Calculated properties

We ran optB88-vdW on the Ca$_2$B$_2$SiO$_7$(1 0 0) surface (P$\bar{4}$2$_1$m, #113) (film 7.1 angstroms in thickness) and found that its electron affinity is 1.69 eV.